[BaCl(H<sub>2</sub>O)<sub>7</sub>]⁺(aq) (distorted dodecahedral, singlet) was studied in ωB97M-V/SMD//B3LYP-D4 with no outer waters, where its q<sub>IAO</sub>(Ba) equals 1.84 e, its chlorine ligand partial charge from intrinsic atomic orbital analysis equals -0.81 e, its IAO charge per coordinated H2O (avg.) equals 0.00 e and its partial charge on the most positive H atom from intrinsic atomic orbital analysis equals 0.425 e.
Within ωB97M-V/SMD//B3LYP-D4 with no outer waters, aqueous [Ba(C2H4O7P2)(H2O)6]²⁻ (distorted capped square antiprismatic, singlet, ligand bound by 3 phosphoryl O, protonated at alcohol O; ligand, in any protonation state: 1-hydroxyethane-1,1-diphosphonate) is found to have a q<sub>IAO</sub>(Ba) of 1.81 e, an intrinsic atomic orbital charge on the 1-hydroxyethane-1,1-diphosphonate ligand of -3.69 e, an IAO charge per coordinated H2O (avg.) of -0.02 e and a partial charge on the most positive H atom from intrinsic atomic orbital analysis of 0.424 e.